Computed values

[r2SCAN meta-GGA] MnP-type PdSi [Pnma], Ge substituting for Pd, 1 in 16: unit cell dimension a = 5.555 Å, b-axis lattice constant = 3.502 Å, lattice parameter c = 6.173 Å, average nearest-neighbor distance at the 10-coordinate dopant site = 2.761 Å, volume change per atom = 1.709 %
[PBEsol+D3] MgBe2N2 [P-3m1], (10-11) surface, 6.8 Å film (remark: doubtful: it includes the strain energy of another functional's geometry): E_surf = 2.0 J m⁻²
[r²SCAN+rVV10] ordered InP₀.₆₂₅As₀.₂₅Sb₀.₁₂₅ [No. 38]: calculated largest gap near E_F = 0.422 eV, calculated energy gap between occupied and unoccupied states = 0.422 eV
[r²SCAN+D3(BJ)] Sc₂S₃ (scandium(III) sulfide) [No. 15], (010) slab, 21.7 Å film: EA = 4.4 eV
[r²SCAN+SOC] Nb₂CuSi₂(100) [No. 71], 5.5 Å film: density of electronic states g(E) within roughly 0.2 eV on either side of the Fermi level = 1.034 states/eV per atom
[r²SCAN+rVV10] LaCoGe₂ [No. 63] (remark: doubtful: it includes the strain energy of another functional's geometry): enthalpy of formation = -0.7 eV/atom
[DFT (PBEsol)] RuSbAs(010) [No. 14], 12.8 Å film (remark: doubtful: the gap is so narrow that the bands may be crossed or inverted): calculated E_g = 0.1 eV
[r2SCAN meta-GGA] TaW₂Mo₂(0001) [No. 166], 9.1 Å film: density of electronic states g(E) within roughly 0.2 eV on either side of the Fermi level = 0.791 states/eV per atom
[DFT (PBEsol)] CsCrI₃ (cesium chromium triiodide) [No. 60], point defect Cl_I (site 1 of 2), 1 in 24: energy of substitution = -0.7 eV
[DFT (PBEsol)] Cr₂Al₃(001) [No. 213], 11.3 Å film (remark: doubtful): E_surf = 2.0 J m⁻²
[HSE06 hybrid DFT] BaBF₅(100) [No. 31], 5.0 Å film: average nearest-neighbor distance = 1.730 Å, z_max − z_min of the slab's atomic positions = 4.456 Å, closest atom–atom distance = 1.380 Å
[DFT (PBEsol)] Fe₅Ga [No. 65]: isotropic aggregate V_P = 5.775 km s⁻¹, aggregate shear-wave velocity V_S = 2.997 km s⁻¹, Debye characteristic temperature from elastic data = 444.9 K
[r²SCAN+D3(BJ)] Sb₁₀Se₃ [No. 166], point defect Br_Se (6-fold site), 1 in 12: unit cell dimension a = 4.247 Å, lattice parameter c = 73.65 Å, average nearest-neighbor distance at the 6-coordinate dopant site = 3.114 Å, volume change per atom = 0.650 %
[r2SCAN meta-GGA] SrCa₂Zn₂Si₂(112̄0) [No. 166], 8.3 Å film: average nearest-neighbor distance = 2.657 Å, z_max − z_min of the slab's atomic positions = 6.485 Å, closest atom–atom distance = 2.323 Å
[DFT-LDA] Mg₆Ir₂Rh, film with its surfaces parallel to the (0001) planes, about 8 Å thick (on the ordered crystal's own axes): density of electronic states g(E) within roughly 0.2 eV on either side of the Fermi level = 0.417 states/eV per atom
[r2SCAN meta-GGA] SnSi2Ge3 [Pmm2], Ga substituting for Sn (site 2 of 2), 1 in 8: energy of substitution = -0.2 eV
[DFT (PBEsol)] Ti₂CuAl₃ [No. 156], neutral point defect Vac_Al (site 2 of 3), 24-atom cell: density of electronic states g(E) within roughly 0.4 eV on either side of the Fermi level = 0.704 states/eV per atom
[HISS+SOC] La₂CrO₆(001) [No. 15], 4.0 Å film: ionization potential = 6.8 eV
[HSE06 hybrid DFT] CaLaSe₂ [No. 141], neutral point defect Vac_Ca, 32-atom cell: density of electronic states g(E) within roughly 0.4 eV on either side of the Fermi level = 0.314 states/eV per atom
[HSE06 hybrid DFT] Sc₃Ga, film with its surfaces parallel to the (101̄0) planes, about 11 Å thick, with Ti for the outermost Sc: calculated E_g = 0.0 eV
[DFT (PBEsol)] VNi₁₄Si [No. 123], neutral point defect Va_Ni (site 4 of 5), 32-atom cell, from the pure elements: ΔE_f = 1.5 eV
[HSE06 hybrid DFT] CrGa2Sb2 [Ibam], (010) surface, 11.7 Å film (remark: doubtful): spin polarisation near the Fermi level = 23.32 %
[SevenNet-l3i5 (machine-learned potential)] ordered Si₀.₇₅Ge₀.₂₅S [No. 5] (remark: doubtful: it includes the strain energy of another functional's geometry): enthalpy of formation = -0.4 eV/atom
[SOGGA] Zr₂PtGe₂ [No. 12] (remark: doubtful: it includes the strain energy of another functional's geometry): enthalpy of formation = -1.0 eV/atom